First-principles data

| crystal | symmetry | system | functional | result |
|---|---|---|---|---|
| Ti₂Mo₂Ru | #139 | (110) surface, thickness t = 6.5 Å | DFT-PBEsol | work function 4.59 eV |
| ZrNbSn | #139 | point defect Pb_Sn, 1/10 substitution | hybrid DFT (HSE06) | density of states within about 0.4 eV of the Fermi level 0.453 states/eV per atom |
| MgCd₃Zn₂Te₆ | #8 | - | DFT (r2SCAN) | energy of formation -0.63 eV per atom |
| CsAgTeS₃ | #14 | (001) surface, thickness t = 4.1 Å | DFT-PBEsol | ionization potential 4.34 eV |